[harmonic transition-state theory on RPBE//rev-vdW-DF2] the reaction Mo(NH)Cl3* + H* → Mo(NH)Cl2* + HCl* on Mo/N-terminated β-Mo2N(001) (remark: the program warned about an electronic state; the saddle is mainly another motion than the bond's breaking): log10 of the site-normalized forward rate constant in s⁻¹ at unit coverages, 200 °C = -12.2, log10 of the site-normalized forward rate constant in s⁻¹ at unit coverages, 300 °C = -7.5, log10 of the site-normalized forward rate constant in s⁻¹ at unit coverages, 400 °C = -4.2, log10 of the site-normalized backward rate constant in s⁻¹ at unit coverages, 300 °C = 8.2
[PBE0-D3(BJ)//ωB97X-D3(BJ)] MoOF4···B(OH)(OSiH3)2 precursor complex for gas-phase conversion to MoO(OB(OSiH3)2)F3 and HF, singlet; second reactant: a molecular model of boron's hydroxyl; surface modeled: silica (remark: not checked against measurements): enthalpy at 298 K with respect to the infinitely separated reactants = -53.0 kJ/mol
[one-shot HSE06 on r2SCAN+rVV10 orbitals and geometries] substrate-free ZrO2 film 6 cation layers thick, cut parallel to the (-111) plane of the monoclinic P21/c crystal, bare, doped with 2 La for Zr and 1 O vacancy per 44 Å² cell, dopants in the outermost cation layer (remark: not checked against measurements): La dopant formation energy with hexagonal La2O3 as source and monoclinic ZrO2 as sink = -0.559 eV per La
[r2SCAN+rVV10] SiO2 glass with six Si atoms per OH group (represented by Si36O75H6), reaction Si-OH + HF → Si-F + H2O of one molecule with one Si-OH bond, at one 1.62 Å bond picked for a low transition state, with the attacked Si bonded to 4 O, and the leaving O to 1 H and 1 Si at an angle of 122° to the bond, with the molecule beside it, before it reacts (remark: the glass is a bond-switching model): interatomic distance from the attacked Si center to the leaving-group O = 1.62 Å, Si(attacked)–F(molecule) distance = 3.34 Å, F(molecule)–H(transferred) distance = 0.96 Å, O···H distance (leaving atom to transferred atom) = 2.92 Å
[r2SCAN+rVV10] B1-phase AlN with Zn occupying 8.33% and Si occupying 8.33% of cation sites, stress-free, one quasi-random Al40Zn4Si4N48 cell: volume per cation = 16.55 Å^3
[harmonic transition-state theory on optB88-vdW//rev-vdW-DF2] dissociation of adsorbed cyclo[C(CC)CHCHCHCHCH] into cyclo[C(CC)CCHCHCHCH]* and H* on Mo(111) (remark: the same calculation in rev-vdW-DF2 missed its lab check on barriers): lg(k_fwd/s⁻¹) at 200 °C = 7.5, lg(k_fwd/s⁻¹) at 300 °C = 8.5, lg(k_fwd/s⁻¹) at 400 °C = 9.3
[ωB97M(2)//PBE0-D3(BJ)] gas-phase reaction SnCl2(AsH3) → SnCl2 + AsH3 (remark: not checked against measurements): bond-breaking enthalpy at 298 K = 33.7 kJ/mol
[r2SCAN+rVV10//rev-vdW-DF2] an adlayer of CH3 on Si-terminated HfSi(210) (axes b < c < a), 1.07 nm² cell (remark: not checked against measurements; at best metastable in rev-vdW-DF2; a forced packing, past saturation): ΔE_ads per adsorbate (mean, 13.1 nm^-2, negative = exothermic) = -1.00 eV
[PBE0-D3(BJ) on r2SCAN+rVV10 geometries] a-Si:H (10% H, H12Si108 cell), reaction Si-Si + HF → Si-F + H-Si of one molecule with one Si-Si bond, at one 2.37 Å bond picked as typical, with the attacked Si bonded to 4 Si, and the leaving Si to 4 Si at angles of 90°, 96° and 116° to the bond (remark: barely checked against measurements; a learned potential made the glass; probably about 0.2 eV too low, to judge by coupled cluster on molecules; the highest of 2 saddles): ΔE‡ relative to the molecule's lowest minimum beside the bond = 0.46 eV
[PBEsol] monoclinic NbTe2 (space group C2/m), r2SCAN structure, axes b < c < a (remark: without dispersion, so weakly bound layers or chains may lie too far apart): average carrier speed at the Fermi level = 3.43 ×10⁵ m/s
[r²SCAN] cobalt impurity at the (11-23)[1-100] symmetric tilt boundary in hexagonal close-packed ruthenium, substituting for Ru 0.6 Å from the boundary plane, one solute atom per 0.83 nm² (remark: this method missed its lab check): E_seg vs. substitutional solute in bulk Ru (E_seg < 0: segregation favored) = -0.35 eV
[vdW-DF2] SOCl2 on an otherwise clean Cu(111) surface, coverage 1.14 per nm², reacted: split into SO (on Cu) and 2 × Cl (on Cu), 2 S-Cl bonds opened (remark: the same calculation in r2SCAN+rVV10 missed its lab check): reactive chemisorption energy, gas-phase reference (negative = exothermic) = -2.98 eV
[r2SCAN+rVV10] In/Gd co-substituted wurtzite AlN with cation-site fractions of 16.7% In and 16.7% Gd, stress-free, one quasi-random Al32In8Gd8N48 cell: static k value perpendicular to the c-axis at fixed strain = 9.97, static relative permittivity εr along c at constant strain = 11.81
[r2SCAN with HSE06 band edges] 4H-silicon carbide, substitutional Sb on the Si site, on the 2b site with 4 C neighbours at a mean 1.89 Å, with the pure elements as reservoirs (remark: not checked against measurements): defect formation energy with EF halfway between the VBM and CBM = 3.64 eV, ground-state defect charge for EF − EV = Eg/2 = 1 e
[scalar-relativistic Hartree-Fock] isolated neutral H–Zr diatomic system, lowest electronic state found, head-on collision, by centre-of-mass energy (remark: not checked against measurements): minimum approach distance at an energy of 1 eV = 1.327 Å, minimum approach distance at an energy of 3 eV = 1.215 Å, minimum approach distance at an energy of 10 eV = 0.995 Å, minimum approach distance at an energy of 30 eV = 0.760 Å, minimum approach distance at an energy of 100 eV = 0.523 Å, minimum approach distance at an energy of 300 eV = 0.331 Å
[r²SCAN] a-InGaZnO4 containing one excess H2O as molecular water or two hydroxyls, at a site beside a void where it rests at charge 0 as two hydroxyls, with O bonded to Ga at 1.96 Å, Zn at 2.12 Å, In at 2.40 Å, and O bonded to Ga at 1.98 Å, Zn at 1.99 Å (remark: a learned potential made the glass; not checked against measurements, and a related check on crystals missed; one site in one model): energy of the hydroxyl pair with respect to the undissociated molecule = -0.41 eV
[rev-vdW-DF2] Mo_Al in γ-TiAl(110) (Al termination, depth 5.5 Å), indices of the four-atom cell: signed vertical distance of Mo above the clean slab's top atoms = -5.53 Å, Mo displacement from the ideal lattice site = 0.01 Å, Mo–Ti NN distance = 2.77 Å, Mo–Al NN distance = 2.81 Å, net Bader charge of Mo = -1.48 e, maximum host-atom displacement Δr_max = 0.08 Å
[rev-vdW-DF2] adsorbed CH3C(O)CHC(CH2)O on Ni/Si-terminated NiSi(111): net QTAIM charge on the adsorbate = -2.69 e, change in work function due to adsorption of one adsorbate per 1.16 nm² = -0.53 eV, maximum harmonic vibrational wavenumber of the adsorbate = 3045 cm^-1
[HSE06 ΔSCF on HSE06+D3(BJ) geometries] a-SiO2/1L-MoS2 heterostructure, O atom (bonded to 2 Si at 1.62 to 1.63 Å with an angle of 132°; 7.5 Å into the amorphous SiO2 from the interface) in a stack (remark: atoms' shifts narrowly missed their lab check; one small model of the interface): O 1s core-electron binding energy shift (ΔCEBE), with the a-SiO2 interior average set to zero = 0.14 eV
[rev-vdW-DF2 on r2SCAN+rVV10 geometries] porous OSG (SiCOH) with CH3/Si = 2/3 (Si27C18O45H54 cell), one H2 molecule, at one cell's lowest site, centred 2.7 Å from the nearest atom of the undisturbed glass, closest contact H to H 2.56 Å (remark: not checked against measurements; the glass is a bond-switching model): E(host + dissolved gas) − E(host) − E(free gas) = -0.10 eV
[PBEsol] vacancy-compensated Ga-doped Pca2₁ Hf0.5Zr0.5O2, Ga on 6.25% of cation sites and vacancies on 1.56% of O sites, clamped to the polar phase's (001) plane at -2% biaxial strain, in its own lowest orientation, one quasi-random Hf15Zr15Ga2O63 cell (remark: not checked against measurements): short lattice constant of the pseudocubic cell = 4.923 Å, second-longest pseudocubic lattice parameter = 5.131 Å, long-axis lattice parameter of the pseudocubic cell = 5.255 Å
[PBEsol] Zr-doped o-HfO2 (Pca2₁) at 25% of the cation sites, with the dopants layered in successive adjacent cation planes perpendicular to a, stress-free, Hf24Zr8O64 cell, single domain, axis 1 the long one and 3 along the polarization as counted from fluorite (remark: not checked against measurements): second-order elastic constant C44 = 89 GPa, second-order elastic constant C55 = 91 GPa, second-order elastic constant C66 = 131 GPa
[r2SCAN+rVV10//rev-vdW-DF2] ZnCl2 (space group P42/nmc) (remark: not checked against measurements; has imaginary modes): harmonic formation enthalpy at 298 K relative to solid Zn and gaseous Cl2 at 1 bar = -1.412 eV per atom
[scalar-relativistic r2SCAN] isolated neutral Ge–Kr diatomic system, lowest electronic state found, relative to the separate atoms (remark: not checked against measurements): interaction potential at an internuclear distance of 0.25 Å = 11649.1 eV, interaction potential at an internuclear distance of 0.3 Å = 7512.4 eV, interaction potential at an internuclear distance of 0.35 Å = 5019.8 eV, interaction potential at an internuclear distance of 0.4 Å = 3512.0 eV, interaction potential at an internuclear distance of 0.45 Å = 2508.3 eV, interaction potential at an internuclear distance of 0.5 Å = 1833.7 eV
[PBEsol + SOC + Boltzmann transport] bcc W(110) under a thin melt-quenched Ta layer, layer of 28 atoms per nm², mean of 2 samples, 114 Å² surface cell (remark: the same calculation in r2SCAN missed its lab check; a learned potential made the layer; so thin a layer can crystallize, which makes the result depend on the cell; the samples are probably one ordered structure): complement of the specularity parameter, 1 - p (0 for specular scattering) = 0.036, current-direction-averaged slope of film resistivity versus inverse thickness per surface, thick-film limit = 0.57 μΩ cm nm, (ρ_film − ρ0)·t/2 for a thick film with two identical surfaces, j ∥ [001] = 0.22 μΩ cm nm, (ρ_film − ρ0)·t/2 for a thick film with two identical surfaces, j ∥ [1-10] = 0.93 μΩ cm nm
[rev-vdW-DF2] AlN(10-10) with NH2 and H coadsorbed one per site on all first-layer Al and N atoms respectively, band of the N-H stretch of hydrogen-bonded NH bonded to three Al (one mode per cell) at the reacting site after the step N-H* + Hf(NEtMe)4 → N-Hf(NEtMe)3* + HNEtMe, 0.9 nm² cell (remark: the product may have lower forms): ω_harm = 3063 cm^-1
[r2SCAN+rVV10] amorphous SiO2 with 4.1 OH per nm², bis(ethylcyclopentadienyl)ruthenium adsorbed on a full inhibitor layer of trimethoxy(propyl)silane (bound by Si(nPr)(OMe)3 + H* → SiC5H13O2* + CH4O; 2.8 per nm²), 1.45 nm² cell (remark: one patch of a glass that a learned potential made; the slab has a lower form): shortest distance from the molecule's H to an inhibitor's O = 2.31 Å, Δz of the precursor's Ru from the undisturbed layer's top heavy atom, positive above it = 2.7 Å, net molecular charge in the adsorbed state (Bader partitioning) = 0.01 e
[PBEsol on HSE06 geometries] wurtzite ZnO (space group P63mc), Fe on Zn's site, charge +1, spin 5/2, about C3v symmetry, nucleus: O with 4 Zn at 1.96 to 1.98 Å, 4.95 Å from the atom with the most spin, mean of 9 alike: ¹⁷O isotropic hyperfine coupling constant = -0.47 MHz, ¹⁷O dipolar hyperfine coupling T (A∥ = a_iso + 2T) = -0.24 MHz, ¹⁷O quadrupolar coupling constant CQ = -0.32 MHz, atomic spin population (Voronoi partitioning) = 0.005 electrons
[binary-encounter-Bethe (BEB) theory on Hartree-Fock orbitals with an ωB97M-V threshold] gaseous InCl2(NEtMe), name: dichloro(ethylmethylamido)indium (remark: not checked against measurements): electron-impact ionization rate constant (Maxwellian EEDF, Te = 2 eV) = 4.7e-16 m³/s, electron-impact ionization rate constant (Maxwellian EEDF, Te = 3 eV) = 3.7e-15 m³/s, electron-impact ionization rate constant (Maxwellian EEDF, Te = 5 eV) = 2.4e-14 m³/s, electron-impact ionization rate constant (Maxwellian EEDF, Te = 10 eV) = 1.3e-13 m³/s
[PBEsol on HSE06 geometries] rutile germania, substitutional N on the O site complexed with a vacant O site, charge +2, spin 1/2, about C2v symmetry, nucleus: Ge with 4 O at 1.76 to 1.88 Å and 1 N at 1.86 Å, 1.86 Å from the atom with the most spin, mean of 2 alike: ⁷³Ge quadrupolar coupling constant = 42.4 MHz, atomic spin population (Voronoi partitioning) = -0.009 electrons
[r²SCAN] Ti incorporated on the Si sublattice where Si-terminated CoSi2(111) meets β-Si3N4(0001) in a coincidence lattice, substituting for Si 0.7 Å from the interface plane, one solute atom per 0.49 nm², matched at 4:1 surface cells, rotated by 0°, Si3N4 strained by -1.2% and -1.2% (remark: not checked against measurements; an idealized interface, with no sites tried inside the Si3N4): E_seg relative to a substitutional site in bulk CoSi2 (negative if bound) = -0.33 eV
[binary-encounter-Bethe (BEB) theory on Hartree-Fock orbitals with an ωB97M-V threshold] gaseous TeCl, name: tellurium monochloride (remark: not checked against measurements): electron-impact ionization rate constant (Maxwellian EEDF, Te = 2 eV) = 4.6e-16 m³/s, electron-impact ionization rate constant (Maxwellian EEDF, Te = 3 eV) = 3.1e-15 m³/s, electron-impact ionization rate constant (Maxwellian EEDF, Te = 5 eV) = 1.7e-14 m³/s, electron-impact ionization rate constant (Maxwellian EEDF, Te = 10 eV) = 7.2e-14 m³/s